First-principles data

Crystal  Space group  System  Method  Remark  Result  measured
Fe7Ge6Zr4  No. 229  -  GGA-PBEsol  doubtful  volume 14.0 Å³/atom  -
Al3As3Ga4Sb4  No. 160  -  PET-OMAD-S (machine-learned potential)  -  elastic constant C44 26.41 GPa; Poisson's ratio (Hill average) 0.271; Vickers hardness (empirical estimate) 4.460 GPa; longitudinal speed of sound in a polycrystal 4.389 km/s; transverse speed of sound in a polycrystal 2.462 km/s; elastic Debye temperature 275.0 K  -
S3SeSnW  -  isolated sheet  r2SCAN+rVV10  doubtful  work function 5.64 eV  -
FScSe  No. 12  -  DSH  -  calculated smallest direct gap 3.135 eV  -
ClO4Sb2Sc  No. 123  -  HSE06 hybrid DFT  -  calculated band gap 1.90 eV  -
wurtzite HgS  -  -  HSE06 hybrid DFT  -  calculated band gap 0.46 eV  HgS (α (trigonal)): band gap = 2.0 eV
NiS6Ti3  No. 148  +1.5% uniaxial strain along [1-100]  PET-OMAD-S (machine-learned potential)  -  energy relative to the unstrained cell 1.350 meV/atom; uniaxial stress, positive in tension 1.794 GPa  -
CuHf  No. 221  -  GGA-PBEsol  -  energy of formation -0.10 eV/atom  -
Al3Cu2Eu  No. 191  -  HSE06 hybrid DFT  doubtful: it includes the strain energy of another functional's geometry  energy of formation -0.34 eV/atom  -
AsGa5Sb4  No. 82  +1.5% biaxial strain in the (110) plane  GGA-PBEsol  -  volume 27.8 Å³/atom  -
CrIr6Nb  No. 123  -  r2SCAN meta-GGA  -  net moment 0.21 μB/atom  -
C3HClTe3  No. 14  at 4 GPa  HSE06+D3(BJ)  -  volume 18.5 Å³/atom  -
FeInPb  No. 46  -  mBEEF  -  net moment 0.84 μB/atom  -
Ca2LaPb3PdPt2  No. 38  -  r2SCAN meta-GGA  without LO-TO splitting  top optical phonon 182 cm-1  -
MgLi2SiSe4  I-42m  -  HSE06 hybrid DFT  -  mean electron mass 0.25 m_e  -
Al5IrNi3Ru  No. 8  -  r2SCAN meta-GGA  -  mean distance from the Ni site to its first shell of neighbours 2.557 Å  -
L12 CoNi3  No. 221  -  GGA-PBEsol  doubtful  density of states within about 0.2 eV of the Fermi level 1.510 states/eV per atom; mean Fermi velocity 2.096 10⁵ m/s  -
F2N2O6Zr  No. 164  -  RPA@r2SCAN  -  energy of formation -0.82 eV/atom  -
GeO3Zn  No. 155  -  HSEsol  -  volume 9.5 Å³/atom  -
CaLuSSe  No. 99  -  r2SCAN meta-GGA  -  bulk modulus 77 GPa  -
CsFeSb  No. 129  at 8 GPa  mBEEF  -  net moment 0.00 μB/atom  -
Ag2Co2CuNi  No. 12  -  GGA-PBEsol  without LO-TO splitting  top optical phonon 275 cm-1  -
Cs4O4Pt  No. 12  +1.5% biaxial strain in the (001) plane  GGA-PBEsol  -  volume 24.0 Å³/atom  -
Al2Mg3P4  No. 15  -  GGA-PBEsol  -  onset of strong absorption (10 per μm) 2.595 eV; reflectance at 589 nm 34.73 %; refractive index at 589 nm 3.868; extinction coefficient at 589 nm 0.093; refractive index at 193 nm 1.149; extinction coefficient at 193 nm 2.621  -